First-principles data

Ta at the grain boundary of a Σ7 (321)[-111] symmetric tilt bicrystal of bcc Mo, on Mo sites, solute coverage 5.38 atoms/nm² by r2SCAN + Landauer transport (remark: this method missed its lab check on pure metals' clean boundaries; the solute changed the boundary's structure; may not be converged) => solute contribution to the specific grain boundary resistance 0.113 fΩ m², area-normalized resistance 0.879 fΩ m², mean probability of electron backscattering at the interface 51.2 %, area-normalized Landauer conductance 0.5818 ×10¹⁵ S/m²
B at the Σ7 (21-30)[0001] symmetric tilt grain boundary in hcp Ru, interstitial impurity, 3.28 impurity atoms per nm² by LAK + Landauer transport (remark: the same calculation in r2SCAN missed its lab check on pure metals' clean boundaries; the solute changed the boundary's structure; may not be converged) => solute contribution to the specific grain boundary resistance 0.162 fΩ m², area-normalized resistance 0.741 fΩ m², mean probability of electron backscattering at the interface 52.1 %, area-normalized Landauer conductance 0.7026 ×10¹⁵ S/m²
interstitial S at the asymmetric 52.2° grain boundary (3 -4 0)/(2 -11 10) (Σ75) in fcc Cu, site ranked 45 of 62 from the most stable by a learned potential, 1.04 solute atoms per nm² by LAK + Landauer transport (remark: the same calculation in r2SCAN missed its lab check on pure metals' clean boundaries; the solute changed the boundary's structure) => solute contribution to the specific grain boundary resistance 0.112 fΩ m², area-normalized resistance 0.314 fΩ m², mean probability of electron backscattering at the interface 26.8 %, area-normalized Landauer conductance 0.8534 ×10¹⁵ S/m²
interstitial O at the (112)[1-10] symmetric tilt grain boundary in C11b MoSi2, solute coverage of 1.22 nm⁻² by PBEsol + Landauer transport (remark: the same calculation in r2SCAN missed its lab check on pure metals' clean boundaries; may not be converged; sensitive to the cell, as the crystal has few channels) => solute contribution to the specific grain boundary resistance 8.8 fΩ m², area-normalized resistance 22.5 fΩ m², mean probability of electron backscattering at the interface 76.5 %, area-normalized Landauer conductance 0.03392 ×10¹⁵ S/m²
Ti substituting for Al at the Σ3 (112)[1-10] symmetric tilt grain boundary in CsCl-type NiAl, solute coverage of 4.98 nm⁻² by PBEsol + Landauer transport (remark: the same calculation in r2SCAN missed its lab check on pure metals' clean boundaries; may not be converged) => solute contribution to the specific grain boundary resistance 0.505 fΩ m², area-normalized resistance 0.786 fΩ m², mean probability of electron backscattering at the interface 45.2 %, area-normalized Landauer conductance 0.5756 ×10¹⁵ S/m²
Co substituting for Al at the Σ3 (112)[1-10] symmetric tilt grain boundary in CsCl-type RuAl, 4.59 solute atoms per nm² by LDA + Landauer transport (remark: the same calculation in r2SCAN missed its lab check on pure metals' clean boundaries; what a magnetic solute adds depends strongly on the functional; may not be converged) => solute contribution to the specific grain boundary resistance 0.82 fΩ m², area-normalized resistance 1.44 fΩ m², mean probability of electron backscattering at the interface 66.3 %, area-normalized Landauer conductance 0.4610 ×10¹⁵ S/m²
interstitial N at the (101) twin boundary in MnP-type NiSi, 0.99 solute atoms per nm² by r2SCAN + Landauer transport (remark: this method missed its lab check on pure metals' clean boundaries; a lower structure may exist; may not be converged) => solute contribution to the specific grain boundary resistance 0.59 fΩ m², area-normalized resistance 2.27 fΩ m², mean probability of electron backscattering at the interface 58.6 %, area-normalized Landauer conductance 0.2583 ×10¹⁵ S/m²
N at the Σ11 (113)[1-10] STGB of Ir (fcc), interstitial impurity, 8.16 impurity atoms per nm² by PBEsol + Landauer transport (remark: the same calculation in r2SCAN missed its lab check on pure metals' clean boundaries; may not be converged) => solute contribution to the specific grain boundary resistance 0.23 fΩ m², area-normalized resistance 0.509 fΩ m², mean probability of electron backscattering at the interface 51.1 %, area-normalized Landauer conductance 1.004 ×10¹⁵ S/m²
interstitial O at the Σ5 (310)[001] symmetric tilt grain boundary in fluorite CoSi2, 1.12 solute atoms per nm² by r2SCAN + Landauer transport (remark: this method missed its lab check on pure metals' clean boundaries; a lower structure may exist; may not be converged) => solute contribution to the specific grain boundary resistance -0.050 fΩ m², area-normalized resistance 2.31 fΩ m², mean probability of electron backscattering at the interface 64.7 %, area-normalized Landauer conductance 0.2807 ×10¹⁵ S/m²
substitutional Si on Cu sites at the θ-CuAl2 (112)[1-10] symmetric tilt boundary, solute coverage of 1.21 nm⁻² by r2SCAN + Landauer transport (remark: this method missed its lab check on pure metals' clean boundaries; may include another fault beside the boundary; a lower structure may exist; the solute hardly binds there; the solute's site lies off the boundary plane; may not be converged) => solute contribution to the specific grain boundary resistance 0.067 fΩ m², area-normalized resistance 0.655 fΩ m², mean probability of electron backscattering at the interface 39.5 %, area-normalized Landauer conductance 0.6024 ×10¹⁵ S/m²
Mn-doped Σ5 (310)[001] symmetric tilt grain boundary in fcc Rh, on Rh sites, solute coverage 4.38 atoms/nm² by PBEsol + Landauer transport (remark: the same calculation in r2SCAN missed its lab check on pure metals' clean boundaries; the solute changed the boundary's structure; what a magnetic solute adds depends strongly on the functional; may not be converged) => solute contribution to the specific grain boundary resistance 0.022 fΩ m², area-normalized resistance 0.565 fΩ m², mean probability of electron backscattering at the interface 57.0 %, area-normalized Landauer conductance 1.010 ×10¹⁵ S/m²
H at the Σ11 (113)[1-10] STGB of Al (fcc), interstitial impurity, 7.56 impurity atoms per nm² by PBEsol + Landauer transport (remark: the same calculation in r2SCAN missed its lab check on pure metals' clean boundaries; may not be converged) => solute contribution to the specific grain boundary resistance 0.082 fΩ m², area-normalized resistance 0.372 fΩ m², mean probability of electron backscattering at the interface 36.1 %, area-normalized Landauer conductance 0.9699 ×10¹⁵ S/m²
Cu substituting for Al at the Σ5 (310)[001] symmetric tilt grain boundary in L12 Al3Sc, 1.89 solute atoms per nm² by PBEsol + Landauer transport (remark: the same calculation in r2SCAN missed its lab check on pure metals' clean boundaries; may not be converged) => solute contribution to the specific grain boundary resistance 0.12 fΩ m², area-normalized resistance 1.88 fΩ m², mean probability of electron backscattering at the interface 52.2 %, area-normalized Landauer conductance 0.2776 ×10¹⁵ S/m²